PBEsol ΔSCF on r2SCAN+rVV10 geometries run on pristine tungsten (110) substrate, surface W atom (bonded to 10 W, and to 2 O and Mo of the adsorbate; 0.1 Å above the adsorbate-free surface's top heavy atom) beside intact adsorbed MoO2Cl2, coverage 0.88 per nm² (remark: its lab check passed, but had no case like this; partly dissociated, with a bond stretched by over 18%; at best metastable, as a reacted form is lower) finished: W 4f7/2 core-electron binding energy (CEBE) from E_F on a scale anchored to one measured line = 31.62 eV, W 4f7/2 core-level shift with respect to the substrate line = 0.22 eV